According to r2SCAN ΔSCF on HSE06 geometries, a Si atom (bonded to 1 H at 1.74 Å and 3 C at 1.81 to 1.86 Å; bonded to the added H; 1.4 Å into the 4H-SiC from the interface) at interstitial H (charge +1; 2.9 Å into the 4H-SiC from the interface) in a stack of SiO2 on 4H-SiC(1-100) (remark: atoms' shifts narrowly missed their lab check; one small model of the interface; a final state kept from drawing electrons into an empty level; the frozen core made Si's shifts 12% too large in test molecules) has a ΔEB(Si 2p) relative to the same atom in the defect-free system of 1.35 eV.
According to HSE06 ΔSCF, a Si atom (bonded to 3 N at 1.80 to 2.12 Å; 3.4 Å from the defect's centre; 6.3 Å into the amorphous Si3N4 from the other interface) at an N vacancy (charge -2; spin moment 1 μB; 4.6 Å into the amorphous Si3N4 from the interface) in a stack of SiO2 over Si3N4 (remark: atoms' shifts narrowly missed their lab check; one small model of the interface; the mean of any spin-split line; atoms move off their sites; the frozen core made Si's shifts 12% too large in test molecules) has a Si 2p chemical shift from the average binding energy in the bulk-like region of the amorphous Si3N4 in the absence of the defect of -2.52 eV.
At the r2SCAN ΔSCF on HSE06 geometries level, a Si atom (bonded to 3 Si at 2.35 to 2.39 Å and 1 As at 2.45 Å; bonded to the added As; 0.9 Å into the Si from the interface) at a Si dangling bond (backed by two O and one Si) with As in place of the Si (charge 0; 1.5 Å into the amorphous SiO2 from the interface) in a stack of SiO2 on Si(110) (remark: atoms' shifts narrowly missed their lab check; one small model of the interface; the frozen core made Si's shifts 12% too large in test molecules) shows a ΔEB(Si 2p) relative to the same atom in the defect-free system of 0.12 eV.
According to HSE06 ΔSCF, a Si atom (bonded to 4 O at 1.60 to 1.64 Å; 7.7 Å from the defect's centre; 4.8 Å into the amorphous SiO2 from the other interface) at interstitial H (charge +1; 1.3 Å into the amorphous SiO2 from the interface) in a stack of (001)-oriented monoclinic HfO2 on amorphous SiO2 (remark: atoms' shifts narrowly missed their lab check; one small model of the interface; the frozen core made Si's shifts 12% too large in test molecules) has a Si 2p chemical shift from the average binding energy in the bulk-like region of the amorphous SiO2 in the absence of the defect of -0.09 eV.